DFT results

- MoW3Ge2Si6 in C2/m, V_Si^0 (next to 3 Ge, 2 Si and 5 W), 36-atom cell: HSE density of states within about 0.4 eV of the Fermi level 0.256 states/eV per atom
- Cu3Sn in P63/mmc, W substituting for Cu, 1 in 18: r²SCAN density of states within about 0.4 eV of the Fermi level 0.340 states/eV per atom
- Ni5PtGeSi5 in Pm, V_Ni^0 (site 4 of 5), 24-atom cell: HSE12s density of states within about 0.4 eV of the Fermi level 0.228 states/eV per atom
- W7Nb in R-3m: r²SCAN density of states within about 0.4 eV of the Fermi level 0.381 states/eV per atom
- YAuIn in P31m, neutral Au-on-In antisite, 27-atom cell: HSE density of states within about 0.4 eV of the Fermi level 0.388 states/eV per atom
- MgAgAs-type NiErSb, Si_Sb, 1 in 8: HSE density of states within about 0.4 eV of the Fermi level 0.180 states/eV per atom, spin polarisation near the Fermi level -7.85 %, net spin moment of the cell 24.12 μB, largest spin moment on one atom 2.987 μB
- Sn3Si5C3Ge5 in Pm, C_Ge^0 (site 2 of 5), 32-atom cell: rev-vdW-DF2 density of states within about 0.4 eV of the Fermi level 0.103 states/eV per atom
- BiAuAs in P2_13, Bi_i^0, 24-atom cell: OFR2 density of states within about 0.4 eV of the Fermi level 0.388 states/eV per atom